First-principles data

Within PBEsol with a finer k-mesh on r²SCAN+rVV10 geometries, a shorted capacitor of polar (Pca21) ZrO2 (001) between Co-ended CoSi2(001) electrodes (8 cation planes thick, fluorite-type CoSi2 strained to fit the film, abrupt single-domain model, polarization counted from cubic fluorite) (remark: the same calculation in r2SCAN+rVV10 missed its lab check; includes any change in the interface's bonding) is found to have a switching-induced shift of the electron injection barrier (P away from minus toward the electrode) of -1.00 eV.

a shorted capacitor of tetragonal (P4mm) KNbO3 (001) between TiC(001) electrodes (16 cation planes thick, ending in NbO2 below and KO above, rock-salt TiC strained to fit the film, abrupt single-domain model, at the top electrode) was studied in PBEsol on r²SCAN+rVV10 geometries (remark: the same calculation in r2SCAN+rVV10 missed its lab check; the electrode is strained by up to 8.1%; sensitive to the k-mesh; carriers spilled into the film in r2SCAN+rVV10, so barriers and fields reflect a pinned band edge, not the interface; includes any change in the interface's bonding), where its switching-induced shift of the electron injection barrier (P away from minus toward the electrode) equals 0.59 eV.

Within PBEsol with a finer k-mesh on r²SCAN+rVV10 geometries, a shorted capacitor of polar (Pca21) Hf0.5Zr0.5O2 (001) between Ti-ended TiN(111) electrodes (8 cation planes thick, ordered alloy, rock-salt TiN strained to fit the film, abrupt single-domain model, polarization counted from cubic fluorite, with 1 O removed for each outermost cation at its top interface, at the bottom electrode) (remark: the same calculation in r2SCAN+rVV10 missed its lab check; a band edge is near the Fermi level in r2SCAN+rVV10, so carriers may spill into the film; includes any change in the interface's bonding) is found to have a switching-induced shift of the electron injection barrier (P away from minus toward the electrode) of 0.25 eV.

an orthorhombic (Pca2_1) HfO2(001) ferroelectric capacitor with Ta-terminated TaN(111) electrodes at zero bias (thickness: 8 cation planes, electrodes: TaN (B1) strained to the film, model: abrupt single-domain, P reference: cubic fluorite) was studied in r²SCAN+rVV10 (remark: this method missed its lab check; an electrode reconstructed; includes any change in the interface's bonding), where its switching-induced shift of the electron injection barrier (P away from minus toward the electrode) equals -0.67 eV, its thick-film-scaled ΔΦB for electrons (P away from electrode − P toward electrode) equals -0.59 eV and its effective screening length equals -0.047 Å.

(0001)-oriented wurtzite GaN between short-circuited silicon-terminated NiSi2(111) electrodes (8 cation layers thick, fluorite-structure NiSi2 strained to match the film, single domain with abrupt interfaces) was studied in PBEsol with a finer k-mesh on r²SCAN+rVV10 geometries (remark: the same calculation in r2SCAN+rVV10 missed its lab check; carriers spilled into the film in r2SCAN+rVV10, so barriers and fields reflect a pinned band edge, not the interface; includes any change in the interface's bonding), where its switching-induced shift of the electron injection barrier (P away from minus toward the electrode) equals -0.97 eV.

Within r²SCAN+rVV10, (0001)-oriented wurtzite Al0.67Sc0.33N between short-circuited silicon-terminated NiSi2(111) electrodes (8 cation planes thick, ordered alloy with zigzag chains of the rarer cation, fluorite-type NiSi2 strained to fit the film, abrupt single-domain model) (remark: this method missed its lab check; includes any change in the interface's bonding) is found to have a switching-induced shift of the electron injection barrier (P away from minus toward the electrode) of -0.13 eV, a thick-film-scaled ΔΦB for electrons (P away from electrode − P toward electrode) of -0.13 eV and an effective screening length of -0.005 Å.

Within PBEsol with a finer k-mesh on r²SCAN+rVV10 geometries, a RuAl(001)/BaTiO3(001)/RuAl(001) capacitor (P4mm film, Ru-terminated electrodes) under short-circuit boundary conditions (TiO2-terminated film of 17 cation planes, RuAl electrodes (CsCl structure) coherently strained to the film, sharp interfaces, monodomain) (remark: the same calculation in r2SCAN+rVV10 missed its lab check; the electrode is strained by up to 5.9%; carriers spilled into the film in r2SCAN+rVV10, so barriers and fields reflect a pinned band edge, not the interface; includes any change in the interface's bonding) is found to have a switching-induced shift of the electron injection barrier (P away from minus toward the electrode) of 0.53 eV.

Within r²SCAN+rVV10, a shorted capacitor of tetragonal (P4mm) PbTiO3 (001) between Rh(001) electrodes (17 cation planes thick, ending in PbO, fcc Rh strained to fit the film, abrupt single-domain model) (remark: this method missed its lab check; includes any change in the interface's bonding) is found to have a switching-induced shift of the electron injection barrier (P away from minus toward the electrode) of 0.23 eV, a thick-film-scaled ΔΦB for electrons (P away from electrode − P toward electrode) of 0.23 eV and an effective screening length of 0.011 Å.

Within PBEsol on r²SCAN+rVV10 geometries, (001)-oriented polar orthorhombic Hf0.5Zr0.5O2 (space group Pca2_1) between short-circuited (110)-oriented molybdenum electrodes (8 cation planes thick, ordered alloy, bcc Mo strained to fit the film, abrupt single-domain model, polarization counted from cubic fluorite, with 1 O added for each outermost cation at its top interface, at the bottom electrode) (remark: the same calculation in r2SCAN+rVV10 missed its lab check; includes any change in the interface's bonding) is found to have a switching-induced shift of the electron injection barrier (P away from minus toward the electrode) of 0.17 eV.

Within spin-polarized r²SCAN+rVV10 on geometries relaxed without spin, a shorted capacitor of polar (Pca21) HfO2 (001) between Ti-ended TiN(111) electrodes (8 cation planes thick, rock-salt TiN strained to fit the film, abrupt single-domain model, polarization counted from cubic fluorite) (remark: the same calculation in r2SCAN+rVV10 missed its lab check; includes any change in the interface's bonding) is found to have a switching-induced shift of the electron injection barrier (P away from minus toward the electrode) of -0.02 eV.

a (001)-oriented ferroelectric BaTiO3 film (P4mm) sandwiched between short-circuited VN(001) electrodes (17 cation planes thick, ending in TiO2, rock-salt VN strained to fit the film, abrupt single-domain model) was studied in PBEsol on r²SCAN+rVV10 geometries (remark: the same calculation in r2SCAN+rVV10 missed its lab check; carriers spilled into the film in r2SCAN+rVV10, so barriers and fields reflect a pinned band edge, not the interface; includes any change in the interface's bonding), where its switching-induced shift of the electron injection barrier (P away from minus toward the electrode) equals 0.10 eV.

Within r²SCAN+rVV10, a w-AlN(0001) parallel-plate capacitor (MoSi2(110) plates, shorted, V = 0) (8 cation planes thick, tetragonal MoSi2 strained to fit the film, abrupt single-domain model) (remark: this method missed its lab check; an electrode reconstructed; includes any change in the interface's bonding) is found to have a switching-induced shift of the electron injection barrier (P away from minus toward the electrode) of 0.07 eV, a thick-film-scaled ΔΦB for electrons (P away from electrode − P toward electrode) of 0.07 eV and an effective screening length of 0.002 Å.

Within TASK on r²SCAN+rVV10 geometries, a shorted capacitor of wurtzite Al0.67Sc0.33N (0001) between Au(111) electrodes (8 cation planes thick, ordered alloy with zigzag chains of the rarer cation, fcc Au strained to fit the film, abrupt single-domain model) (remark: the same calculation in r2SCAN+rVV10 missed its lab check; an electrode reconstructed; includes any change in the interface's bonding) is found to have a switching-induced shift of the electron injection barrier (P away from minus toward the electrode) of 0.86 eV.

a shorted capacitor of wurtzite GaN (0001) between Ta(110) electrodes (8 cation planes thick, bcc Ta strained to fit the film, single domain) was studied in PBEsol with a finer k-mesh on r²SCAN+rVV10 geometries (remark: the same calculation in r2SCAN+rVV10 missed its lab check; an interface reacted; carriers spilled into the film in r2SCAN+rVV10, so barriers and fields reflect a pinned band edge, not the interface; includes any change in the interface's bonding), where its switching-induced shift of the electron injection barrier (P away from minus toward the electrode) equals -1.25 eV.

Within LDA on r²SCAN+rVV10 geometries, a short-circuited SrNbO3(001)/wurtzite Al0.67Sc0.33N(0001)/SrNbO3(001) capacitor with SrO-terminated electrodes (8 cation planes thick, ordered alloy with zigzag chains of the rarer cation, cubic perovskite SrNbO3 strained to fit the film, abrupt single-domain model) (remark: the same calculation in r2SCAN+rVV10 missed its lab check; an electrode reconstructed; carriers spilled into the film in r2SCAN+rVV10, so barriers and fields reflect a pinned band edge, not the interface; includes any change in the interface's bonding) is found to have a switching-induced shift of the electron injection barrier (P away from minus toward the electrode) of 2.09 eV.

Within LDA on r²SCAN+rVV10 geometries, a shorted capacitor of wurtzite Ga0.67Sc0.33N (0001) between Ti(0001) electrodes (8 cation planes thick, ordered alloy with zigzag chains of the rarer cation, hcp Ti strained to fit the film, single domain) (remark: the same calculation in r2SCAN+rVV10 missed its lab check; an electrode reconstructed; an interface reacted; includes any change in the interface's bonding) is found to have a switching-induced shift of the electron injection barrier (P away from minus toward the electrode) of -0.55 eV.